Computed values

crystal, symmetry, case, method, result
orthorhombic Sc₄Sb₃Se, "Cmmm, orthorhombic", -, HSEsol, electronic density of states near the Fermi level (within about 0.4 eV) 0.258 states/eV per atom
NbMo3S2Se6, P3m1, -, rMS-RPBEl, electronic density of states near the Fermi level (within about 0.4 eV) 0.232 states/eV per atom
La12InSn3, P4/mmm, "As substituting for Sn (site 1 of 2), 1 in 6", r²SCAN+rVV10, electronic density of states near the Fermi level (within about 0.4 eV) 1.126 states/eV per atom
Pd3Cu13, Amm2, "neutral Pd-on-Cu antisite (site 3 of 7), 32-atom cell", LDA, electronic density of states near the Fermi level (within about 0.4 eV) 0.320 states/eV per atom
tetragonal Cr-Pt-Cu compound Cr₂Pt₉Cu, "P4/mmm, tetragonal", "point defect Mo_Cr, substitution level 1/8", r2SCAN, electronic density of states near the Fermi level (within about 0.4 eV) 0.982 states/eV per atom; spin polarization around the Fermi energy 31.41 %; total magnetic moment per cell 21.9 μB; largest atomic spin magnetic moment 3.200 μB
TiSe2, P63/mmc, -, LDA, electronic density of states near the Fermi level (within about 0.4 eV) 0.516 states/eV per atom
hexagonal AlGa₂N₂P, "P6₃mc, hexagonal", "point defect V_Al×, 36-atom simulation cell", LDA, electronic density of states near the Fermi level (within about 0.4 eV) 0.194 states/eV per atom
rhombohedral silver gallium bismuth sulfide (Ag₃GaBi₃S₈), "R3̄m, rhombohedral", -, HSE06, electronic density of states near the Fermi level (within about 0.4 eV) 0.231 states/eV per atom